{"compound": "Al5As3Se3", "space_group": "Cm", "method": "r2SCAN", "calculated smallest direct band-gap energy Eg,dir [eV]": 1.51}
{"compound": "BeGeP2", "space_group": "I-42d", "method": "r²SCANh", "calculated smallest direct band-gap energy Eg,dir [eV]": 2.00, "calculated band gap with SOC [eV]": 1.61, "volumetric mass density [g/cc]": 3.43, "energy above the convex hull of competing phases [meV atom⁻¹]": -42}
{"compound": "Zn2Zr3O8", "space_group": "P63mc", "method": "r²SCANh", "calculated smallest direct band-gap energy Eg,dir [eV]": 4.80, "calculated band gap with SOC [eV]": 4.76, "volumetric mass density [g/cc]": 5.45, "energy above the convex hull of competing phases [meV atom⁻¹]": 171}
{"compound": "Ca3W2O9", "space_group": "R-3c", "method": "HSE06", "calculated smallest direct band-gap energy Eg,dir [eV]": 4.34, "calculated band gap with SOC [eV]": 4.20, "volumetric mass density [g/cc]": 6.24, "energy above the convex hull of competing phases [meV atom⁻¹]": 71}
{"compound": "Zn2Si2AsP3", "space_group": "C2", "method": "HSEsol", "calculated smallest direct band-gap energy Eg,dir [eV]": 1.78, "calculated band gap with SOC [eV]": 1.76, "volumetric mass density [g/cc]": 3.83, "energy above the convex hull of competing phases [meV atom⁻¹]": 4}
{"compound": "LiSnI3", "space_group": "Cmc21", "method": "HSE06", "calculated smallest direct band-gap energy Eg,dir [eV]": 3.17, "calculated band gap with SOC [eV]": 2.72, "volumetric mass density [g/cc]": 4.00, "energy above the convex hull of competing phases [meV atom⁻¹]": 14}
{"compound": "BaFeF4", "space_group": "Cmc21", "method": "HSE06", "calculated smallest direct band-gap energy Eg,dir [eV]": 3.92, "calculated band gap with SOC [eV]": 3.91, "volumetric mass density [g/cc]": 4.79, "energy above the convex hull of competing phases [meV atom⁻¹]": 1, "experiment": "density 4.74 g/cm³"}
{"compound": "Sr2La2Cr3MoO12", "space_group": "C2/m", "method": "HSE06", "calculated smallest direct band-gap energy Eg,dir [eV]": 1.47, "calculated band gap with SOC [eV]": 1.38}
{"compound": "dizinc stannate", "space_group": "R-3", "method": "HSE06", "calculated smallest direct band-gap energy Eg,dir [eV]": 2.86}
{"compound": "Ac5Rh2O12", "space_group": "C2/m", "method": "HSE06", "calculated smallest direct band-gap energy Eg,dir [eV]": 0.69}
{"compound": "ZnHfN2", "space_group": "P3m1", "method": "HSE06", "calculated smallest direct band-gap energy Eg,dir [eV]": 3.73, "calculated band gap with SOC [eV]": 3.30}
{"compound": "Ag2CdGeS4", "space_group": "Pna21", "method": "HSE06", "calculated smallest direct band-gap energy Eg,dir [eV]": 2.02, "volumetric mass density [g/cc]": 4.71, "energy above the convex hull of competing phases [meV atom⁻¹]": -16, "experiment": "band gap 2.32 eV (orthorhombic, Pna2_1), density 4.827 g/cm³ (orthorhombic, Pna2_1, X-ray density)"}